Calculated properties

[SevenNet-l3i5+D3(BJ) (machine-learned potential)] In2AuAgO4 (space group P2/m, #10): ΔE_mix vs. R-3m AgInO2 and R-3m AuInO2 = -11.25 meV/atom